First-principles data

Compound & Theory & Remark & Neutral defect formation energy referenced to Cl$_2$ gas and solid Se [eV] \\
\hline
substitutional chlorine pair on neighboring Se sites in opposite sublayers of substrate-free monolayer WSe$_2$ (2H phase) & r2SCAN+rVV10 & not checked against measurements & 1.59 \\